According to derived from a calculation of effective masses (r²SCAN on HSE06+D3's structure, without spin-orbit coupling), TlOH [Cmc2₁, orthorhombic] has a mean hole mass within the layers in r2SCAN of 0.63 mₑ.
According to derived from a calculation of effective masses (r²SCAN on HSE06+D3's structure, without spin-orbit coupling), CuInP₂Se₆ [R3, rhombohedral] has a mean hole mass within the layers in r2SCAN of 0.76 mₑ.